DFT results

TaGa3 [I4/mmm], (112) surface; RPBE (remark: on (112), next to Ta); energy of H2O's fragments side by side in RPBE -0.59 eV
monoclinic Ni5Pd7(001) surface [C2/m, no. 12]; RPBE (remark: on the second side of (001), next to Ni and Pd); energy of H2O's fragments side by side in RPBE 0.26 eV
orthorhombic Ti2TaC3(130) surface [Immm, no. 71]; RPBE (remark: on (130), O next to Ta, H to C); energy of H2O's fragments side by side in RPBE -0.36 eV
La3Bi2Te [Immm], (010) surface; RPBE (remark: on (010), next to La); energy of H2O's fragments side by side in RPBE -0.56 eV
cubic Ni7Zn6Ge2(110) surface [Fd-3m, no. 227]; RPBE (remark: on the Ni3Zn3Ge side of (110), O next to Ni and Zn, H to Ni); energy of H2O's fragments side by side in RPBE -0.54 eV
Y2O2(O2) [C2/m], (11-1) surface; RPBE (remark: on (11−1), O next to Y, H to O); energy of H2O's fragments side by side in RPBE -0.46 eV
Ti3Re2Ga [P4/mmm], (001) surface; RPBE (remark: on the Ti side of (001), nearest to Re and Ti); energy of H2O's fragments side by side in RPBE -2.03 eV
cubic AgMg3O4(100) surface [Pm-3m, no. 221]; RPBE (remark: on the MgO side of (100), nearest to Mg and O); energy of H2O's fragments side by side in RPBE -0.34 eV
tetragonal Fe3Ni12Ge(114) surface [P4/mmm, no. 123]; RPBE (remark: on (114), next to Fe and Ni); energy of H2O's fragments side by side in RPBE -0.23 eV
Zr3Cd4 [I4/mmm], (001) surface; RPBE (remark: on the first side of (001), next to Cd); energy of H2O's fragments side by side in RPBE 0.30 eV
cubic TaMnCo4(111) surface [F-43m, no. 216]; RPBE (remark: on the Mn side of (111), O next to Co and Mn, H to Co, Mn and Ta); energy of H2O's fragments side by side in RPBE -1.23 eV
G-phase Hf6Ni16Ge7(110) surface; RPBE (remark: on the Hf2Ni8Ge3 side of (110), next to Hf and Ni); energy of H2O's fragments side by side in RPBE -1.95 eV
tetragonal LaAl12(100) surface [I4/mmm, no. 139]; RPBE (remark: on the Al side of (100), next to Al); energy of H2O's fragments side by side in RPBE -0.91 eV
monoclinic Ti3V3Ge5(100) surface [C2/m, no. 12]; RPBE (remark: on (100), O next to Ti, H to Ti and V); energy of H2O's fragments side by side in RPBE -1.90 eV